With PBE, we obtain for Cd2HgZn2Se3S2 (Cm) an average bond length from S to its 4 closest atoms of 2.470 Å and an average bond length from Se to its 4 closest atoms of 2.628 Å.